DFT results

Compound, Symmetry, Method, Mean Bader basin volume V_Bader of Sr [Å^3], Mean Bader basin volume V_Bader of Rh [Å^3], Mean Bader basin volume V_Bader of As [Å^3]
Sr2Rh5As4, No. 69, r2SCAN meta-GGA, 18.6, 19.5, 18.9